| compound | case | functional | remark | result |
|---|---|---|---|---|
| Q³ α-cristobalite SiO2(101) surface (4.9 SiOH nm⁻²) | band of the bend of OH bonded to Si (mixed with the Si-O stretch of OH bonded to Si; motion of the slab's own bonds; the higher in wavenumber of 2 such; 2 modes per cell) at the reacting site before the step Al-O-H* + HfCl4 → Al-O-HfCl3* + HCl (earlier: AlMe3 monomer binds at O-H and loses Me as CH4, then H2O replaces the grafted group's Me with OH, releasing CH4 (twice)), 1.6 nm² cell | DFT (PBEsol) | not checked against measurements; rough, from few k-points | sum of the two in-plane components of the infrared intensity per cell 200 km/mol |
| amorphous In-Ga-Zn-O (In:Ga:Zn = 1:1:4) | O atom (bonded to 4 Zn; 3.84 Å from the defect) at an O vacancy with one H 2.1 Å away (charge -1; as H on metal; the missing O was bonded to 1 Ga and 2 Zn; the metals nearest to the vacant site are Ga at 1.5 Å, Zn at 1.6 Å, Zn at 1.9 Å, Ga at 3.3 Å and Zn at 3.4 Å) | DFT (r2SCAN) | such values missed their lab check; a learned potential made the glass; it may ionize in a larger cell; metals trap two of the electrons, and in HSE06 such forms are almost never as stable as charge +1 | ¹⁷O C_Q -1.32 MHz; ηQ 0.68 |